First-principles data

SrAuCuGe2 (I-4m2, no. 119); DFT (r2SCAN); a-axis length 4.377 angstrom; lattice parameter c 10.43 angstrom; ρ 8.203 g/cm^3; average nearest-neighbor distance 2.711 angstrom; shortest interatomic distance 2.540 angstrom
V8Pd (I4/mmm, no. 139); r2SCAN+SOC; near-Fermi-level density of states (DOS, window half-width ≈ 0.4 eV) 1.081 states/eV per atom
ordered RbAu3Sn0.5Si0.5 (R3m, no. 160); SevenNet-0 (machine-learned potential) (remark: doubtful: the cell and its end members may not have kept one structure); energy of mixing ΔE_mix (reference states: RbAu3Si and RbAu3Sn, both in space group R3m) -22.64 meV/atom
Mn4ZnGaC2 (P-6m2, no. 187), (11-20) surface plane, film 4.3 angstroms in thickness; DFT (PBEsol); work function φ 4.3 eV